RPBE gives InBi (F-43m) an electronic density of states near the Fermi level (within about 0.4 eV) of 0.102 states/eV per atom. PBE gives HfB2 (P-3m1) an electronic density of states near the Fermi level (within about 0.4 eV) of 0.085 states/eV per atom. PBE predicts that a neutral Ta vacancy (3-fold site) in Ta2Nb2C3 (R3m) (28-atom cell) has an electronic density of states near the Fermi level (within about 0.4 eV) of 0.469 states/eV per atom. PBE predicts that Co3NiSi8 (Cmmm) has an electronic density of states near the Fermi level (within about 0.4 eV) of 0.255 states/eV per atom. PBE predicts that BaGe2 (Fddd) has an electronic density of states near the Fermi level (within about 0.4 eV) of 0.355 states/eV per atom. PBE gives neutral Li at an interstitial site in Al6N5P (P3m1) (periodic cell with 36 atoms) an electronic density of states near the Fermi level (within about 0.4 eV) of 0.138 states/eV per atom. PBE predicts that a Ge-on-Si substitution in fluorite-type NiSi2 (1/16 substitution) has an electronic density of states near the Fermi level (within about 0.4 eV) of 0.295 states/eV per atom. r2SCAN predicts that neutral C at an interstitial site in murashkoite (FeP) (periodic cell with 32 atoms) has an electronic density of states near the Fermi level (within about 0.4 eV) of 0.222 states/eV per atom, a total spin magnetic moment of the cell of 0.068 μ_B and a maximum atom-resolved spin moment of 0.984 μ_B. PBE gives Sn2GeSi (Pmm2) an electronic density of states near the Fermi level (within about 0.4 eV) of 0.091 states/eV per atom. PBEsol gives a neutral N-on-C antisite in TiVCN (P4/mmm) (periodic cell with 32 atoms) an electronic density of states near the Fermi level (within about 0.4 eV) of 0.496 states/eV per atom. LDA gives neutral Cu at an interstitial site in Si13C3 (Pm) (periodic cell with 32 atoms) an electronic density of states near the Fermi level (within about 0.4 eV) of 0.147 states/eV per atom. r2SCAN predicts that AuGa8Sb (C2) has an electronic density of states near the Fermi level (within about 0.4 eV) of 0.375 states/eV per atom. PBEsol predicts that a neutral Nb-site vacancy in TaNbC2 (P-6m2) (periodic cell with 32 atoms) has an electronic density of states near the Fermi level (within about 0.4 eV) of 0.345 states/eV per atom. r2SCAN+rVV10+SOC gives TiGeSi (F222) an electronic density of states near the Fermi level (within about 0.4 eV) of 0.331 states/eV per atom. r2SCAN+D4 gives Hg2Ga2Se3Te (P3m1) an electronic density of states near the Fermi level (within about 0.4 eV) of 0.419 states/eV per atom. PBEsol gives Ti8Si7Ge (C2/m) an electronic density of states near the Fermi level (within about 0.4 eV) of 0.600 states/eV per atom. LDA gives a neutral Ti-site vacancy (site 1 of 2) in HfTi2WSi8 (Pm) (periodic cell with 24 atoms) an electronic density of states near the Fermi level (within about 0.4 eV) of 0.312 states/eV per atom. PBE predicts that a Si-on-C substitution (next to 3 Hf and 3 W) in Hf3WAl2C2 (P3m1) (12.5% Si substitution) has an electronic density of states near the Fermi level (within about 0.4 eV) of 0.326 states/eV per atom. PBE gives TaW2Mo2N5 (P3m1) an electronic density of states near the Fermi level (within about 0.4 eV) of 0.481 states/eV per atom. PBE gives CdSnTe3 (R3m) an electronic density of states near the Fermi level (within about 0.4 eV) of 0.628 states/eV per atom. PBE predicts that a Mg-on-Li substitution (site 1 of 2) in Li2AgF4 (C2/c) (12.5% Mg substitution) (remark: doubtful: the average over energy may be far from the value at the Fermi level itself, and can even change the other way) has an electronic density of states near the Fermi level (within about 0.4 eV) of 0.360 states/eV per atom. LDA gives Hf2TiNiSi4 (Pm) an electronic density of states near the Fermi level (within about 0.4 eV) of 0.534 states/eV per atom. r2SCAN gives a P-on-C substitution (next to 6 Zr) in Al4Zr3C6 (R-3m) (4.17% P substitution) an electronic density of states near the Fermi level (within about 0.4 eV) of 0.131 states/eV per atom. PBE predicts that Bi substituting for Sb in Hf3Sb (P63/mmc) (1 in 6) has an electronic density of states near the Fermi level (within about 0.4 eV) of 1.006 states/eV per atom.